First-principles data

At the r2SCAN meta-GGA level, Fe_Cu in 3R-ScCuO2 (1/7 substitution) shows a total spin magnetic moment of the cell of 3 Bohr magnetons and a largest atomic spin magnetic moment of 2.815 Bohr magnetons.

At the MS-B86bl level, S substituting for F in SrPdF6 (space group R-3) (1 in 24) shows a total spin magnetic moment of the cell of 1.001 Bohr magnetons and a largest atomic spin magnetic moment of 0.541 Bohr magnetons.

At the DFT (PBEsol) level, Nb substituting for Hf in HfGaF5 (space group C2/c) (1 in 4) shows a total spin magnetic moment of the cell of 1 Bohr magnetons.

According to HSE06 hybrid DFT, a neutral Cl vacancy in AmOCl (space group P4/nmm) (24-atom cell) has a total spin magnetic moment of the cell of 49 Bohr magnetons and a largest atomic spin magnetic moment of 5.493 Bohr magnetons.

According to r²SCAN+rVV10, P_S in In6Se5S (space group P3m1) (1/4 substitution) has a total spin magnetic moment of the cell of 1 Bohr magnetons and a largest atomic spin magnetic moment of 0.288 Bohr magnetons.

According to r2SCAN meta-GGA, Ru_Ta (6-fold site) in LiSrHTa2O7 (space group Ama2) (doped with 12.5% ruthenium) has a total spin magnetic moment of the cell of 3 Bohr magnetons.

According to r²SCAN+rVV10, P_O (site 2 of 2) in ScInO3 (space group R3) (1/24 substitution) has a total spin magnetic moment of the cell of 1 Bohr magnetons and a largest atomic spin magnetic moment of 0.436 Bohr magnetons.

At the r²SCAN+rVV10 level, neutral Fe_i in RaFeTeO6 (space group P312) (cell size N_atoms = 27) (remark: doubtful: the moment doesn't fit the electron count, so bands are partly filled on this k-mesh) shows a total spin magnetic moment of the cell of 18.71 Bohr magnetons and a largest atomic spin magnetic moment of 3.870 Bohr magnetons.

According to r2SCAN meta-GGA, Ir_Hf in tetragonal strontium hafnate (space group I4/mcm) (1/8 substitution) has a total spin magnetic moment of the cell of 1 Bohr magnetons and a largest atomic spin magnetic moment of 0.546 Bohr magnetons.

At the PBEsol+SOC level, Ni_Li (site 1 of 3) in Li5ReO6 (space group C2/m) (1/20 substitution) shows a total spin magnetic moment of the cell of 1.075 Bohr magnetons, a largest atomic spin magnetic moment of 1.383 Bohr magnetons and a max. abs. orbital moment on a single atom of 0.164 Bohr magnetons.

At the DFT (PBEsol) level, Pd_In in corundum-type indium(III) sulfide (1/12 substitution) (remark: doubtful: the moment doesn't fit the electron count, so bands are partly filled on this k-mesh) shows a total spin magnetic moment of the cell of 0.877 Bohr magnetons and a largest atomic spin magnetic moment of 0.288 Bohr magnetons.

According to HSE06 hybrid DFT, neutral v_Ni (site 2 of 4) in Ni3Fe (space group Cm) (cell size N_atoms = 32) has a total spin magnetic moment of the cell of 44.33 Bohr magnetons and a largest atomic spin magnetic moment of 3.396 Bohr magnetons.

According to DFT (PBEsol), Pb_Cu in AgCu2PS4 (space group Pmn2_1) (1/8 substitution) (remark: doubtful) has a total spin magnetic moment of the cell of 0.312 Bohr magnetons and a largest atomic spin magnetic moment of 0.040 Bohr magnetons.

According to SCAN+rVV10, neutral v_Sc in YSc2Al3N6 (space group P-3m1) (cell size N_atoms = 48) (remark: doubtful: the moment doesn't fit the electron count, so bands are partly filled on this k-mesh) has a total spin magnetic moment of the cell of 2.095 Bohr magnetons and a largest atomic spin magnetic moment of 0.295 Bohr magnetons.

According to MVS, Ag_In in wolframite indium niobate (1/4 substitution) has a total spin magnetic moment of the cell of 1.997 Bohr magnetons and a largest atomic spin magnetic moment of 0.759 Bohr magnetons.

According to Hartree-Fock, Cl substituting for O (site 2 of 2) in LaSi2TaO8 (space group I-4) (1 in 32) has a total spin magnetic moment of the cell of 1 Bohr magnetons and a largest atomic spin magnetic moment of 0.506 Bohr magnetons.

At the DFT (PBEsol) level, Hg_In in Sc2InN3 (space group P2/m) (1/4 substitution) shows a total spin magnetic moment of the cell of 0.968 Bohr magnetons and a largest atomic spin magnetic moment of 0.161 Bohr magnetons.

At the mBEEF level, Cl_O (2-fold site) in nickel pyrovanadate (space group C2/m) (1/21 substitution) shows a total spin magnetic moment of the cell of 13 Bohr magnetons and a largest atomic spin magnetic moment of 1.674 Bohr magnetons.

At the DFT (PBEsol) level, Si_N (site 7 of 8) in GaAlN2 (space group P3m1) (doped with 4.17% silicon) (remark: doubtful: the moment doesn't fit the electron count, so bands are partly filled on this k-mesh) shows a total spin magnetic moment of the cell of 0.750 Bohr magnetons and a largest atomic spin magnetic moment of 0.137 Bohr magnetons.

According to DFT-LDA, B_C in PbCO2Cl (space group C2/m) (1/8 substitution) has a total spin magnetic moment of the cell of 1 Bohr magnetons and a largest atomic spin magnetic moment of 0.108 Bohr magnetons.

At the DFT (PBEsol) level, Ta_Lu in scheelite-type lutetium orthovanadate (1/4 substitution) shows a total spin magnetic moment of the cell of 1.997 Bohr magnetons and a largest atomic spin magnetic moment of 0.606 Bohr magnetons.

According to r2SCAN meta-GGA, a neutral Cr vacancy (site 2 of 3) in TlCr5S8 (space group C2/m) (28-atom cell) (remark: not the ground state) has a total spin magnetic moment of the cell of 24 Bohr magnetons and a largest atomic spin magnetic moment of 2.865 Bohr magnetons.

According to DD-RSH-CAM, neutral v_Na in NaCd2GaO4 (space group I-42m) (cell size N_atoms = 40) (remark: doubtful) has a total spin magnetic moment of the cell of 0.250 Bohr magnetons and a largest atomic spin magnetic moment of 0.107 Bohr magnetons.

According to r2SCAN meta-GGA, Bi substituting for Sn in TiSn3S7Se (space group R3m) (1 in 6) (remark: doubtful) has a total spin magnetic moment of the cell of 0.474 Bohr magnetons and a largest atomic spin magnetic moment of 0.075 Bohr magnetons.

At the r²SCAN+D3(BJ) level, Cr_Mn in MnCoO4 (space group C2/m) (1/6 substitution) shows a total spin magnetic moment of the cell of 23 Bohr magnetons and a largest atomic spin magnetic moment of 2.679 Bohr magnetons.

At the SCAN level, neutral Al_Nb in aluminium niobate (space group F-43m) (cell size N_atoms = 24) shows a total spin magnetic moment of the cell of 2 Bohr magnetons and a largest atomic spin magnetic moment of 0.277 Bohr magnetons.

At the r2SCAN meta-GGA level, C_N (5-fold site) in Ca2NbN3 (space group Cmc2_1) (doped with 8.33% carbon) shows a total spin magnetic moment of the cell of 1 Bohr magnetons and a largest atomic spin magnetic moment of 0.473 Bohr magnetons.

At the TM level, a neutral Se-on-Cu antisite (next to 1 Cu, 2 S, 2 Se and 2 Zr) in Cu2ZrSSeTe (space group P-1) (24-atom cell) (remark: doubtful: the moment doesn't fit the electron count, so bands are partly filled on this k-mesh) shows a total spin magnetic moment of the cell of 0.751 Bohr magnetons and a largest atomic spin magnetic moment of 0.190 Bohr magnetons.

According to HSE06 hybrid DFT, Cu_Cr in VW4CrN6 (space group P3m1) (1/4 substitution) has a total spin magnetic moment of the cell of 8.84 Bohr magnetons and a largest atomic spin magnetic moment of 2.541 Bohr magnetons.

At the r2SCAN meta-GGA level, a neutral Ga vacancy (site 4 of 4) in In3Ga4AlSb8 (space group Cm) (48-atom cell) shows a total spin magnetic moment of the cell of 0.998 Bohr magnetons and a largest atomic spin magnetic moment of 0.201 Bohr magnetons.

At the r2SCAN meta-GGA level, Sb_Te in chalcopyrite silver indium telluride (1/16 substitution) (remark: doubtful: the moment doesn't fit the electron count, so bands are partly filled on this k-mesh) shows a total spin magnetic moment of the cell of 0.750 Bohr magnetons and a largest atomic spin magnetic moment of 0.184 Bohr magnetons.

According to PBEsol+U, Ge_Mo in La2MoO6 (space group I4_1/acd) (1/4 substitution) has a total spin magnetic moment of the cell of 2 Bohr magnetons and a largest atomic spin magnetic moment of 0.356 Bohr magnetons.